{"compound": "hexagonal Ti5Sn3", "space_group": "P63/mcm, no. 193", "method": "derived from the Boltzmann equation for a metal (on r2SCAN's electron-phonon coupling, with PBEsol's spin-orbit correction)", "phonon-limited resistivity–density product at 300 K [μΩ cm g/cm³]": 620.3}
{"compound": "In3Te2", "space_group": "R-3m", "method": "derived from the Boltzmann equation for a metal (on r2SCAN's electron-phonon coupling, with PBEsol's spin-orbit correction)", "phonon-limited resistivity–density product at 300 K [μΩ cm g/cm³]": 221.3}
{"compound": "Hf2Ti2C3", "space_group": "C2/m", "method": "derived from the Boltzmann equation for a metal (on r2SCAN's electron-phonon coupling, with PBEsol's spin-orbit correction)", "phonon-limited resistivity–density product at 300 K [μΩ cm g/cm³]": 185.5}